Q: What does r²SCAN give for a defect pair of the Li interstitial and a N substitutional on O in B4 zinc monoxide (q = 0) (remark: such values missed their lab check)?
A: The ΔEB(O 1s) relative to the perfect crystal (initial state, mean of 2 atoms 2.4 Å from the defect centre) is 0.06 eV, the ΔEB(O 1s) relative to the perfect crystal (initial state, mean of 2 atoms 2.8 Å from the defect centre) is -0.01 eV, the initial-state ΔBE(O 1s) vs. defect-free crystal (single atom at r = 3.4 Å from defect center) is -0.02 eV, the initial-state ΔBE(O 1s) vs. defect-free crystal (single atom at r = 3.5 Å from defect center) is 0.15 eV, the initial-state ΔBE(O 1s) vs. defect-free crystal (single atom at r = 4.1 Å from defect center) is -0.14 eV and the ΔEB(O 1s) relative to the perfect crystal (initial state, mean of 2 atoms 4.9 Å from the defect centre) is 0.14 eV.

Q: What does rev-vdW-DF2 give for I atom transfer from adsorbed MoOI4 to the Si-terminated (112) surface of tetragonal MoSi2, leaving MoOI3* (remark: this method puts whole depositions too far uphill; the surface itself rearranges)?
A: The reaction energy E_rxn, non-interacting separate adsorbates is -1.30 eV.

Q: What does PBEsol on HSE06 geometries give for a Si dangling bond (backed by three Si) (charge 0; spin moment 1 μB; 1.1 Å into the Si from the Si/SiO2 interface at the channel's upper face; nearest its centre are Si at 0.0 Å, Si at 2.3 Å and Si at 2.3 Å) in a stack of HfO2/nitrided SiO2/Si(001) (remark: atoms' shifts narrowly missed their lab check; one small model of the interface)?
A: The defect-induced ΔEB(Si 2p) (initial state, one atom 3.2 Å from the defect center, lower of 2 distinct values there) is 0.00 eV, the defect-induced initial-state Si 2p binding-energy shift for one atom 3.2 Å from the defect center (higher-valued of 2 site types at that distance) is 0.10 eV, the defect-induced initial-state ΔEB(Si 2p) for one atom at a distance of 3.4 Å from the defect center is -0.05 eV, the average initial-state Si 2p BE shift due to the defect for 2 atoms 3.7 Å from its center is -0.01 eV, the average initial-state Si 2p BE shift due to the defect for 3 atoms 3.8 Å from its center is 0.02 eV and the defect-induced initial-state ΔEB(O 1s) for one atom at a distance of 3.9 Å from the defect center is -0.02 eV.

Q: What does r²SCAN give for an extra Ga atom in amorphous SiOₓ with x = 1.5 (q = +1, ensemble mean over amorphous models, lowest-energy site in each) (remark: the glass is a bond-switching model)?
A: The net spin magnetization is 0 μB.